Simulation summary

Formula & Space group & Functional & Conduction-band deformation potential [eV] \\
\hline
AgGa$_3$As$_2$Se$_2$ & No. 115 & strained cells' levels (r2SCAN, without spin-orbit coupling) & 6.5 \\
Li2Sn2Se3 & C2/m & strained cells' levels (r2SCAN, without spin-orbit coupling) & 2.3 \\
Sc$_2$WO$_6$ & No. 136 & strained cells' levels (r2SCAN, without spin-orbit coupling) & 1.1 \\
cinnabar (HgS) & No. 154 & strained cells' levels (r2SCAN, without spin-orbit coupling) & 1.8 \\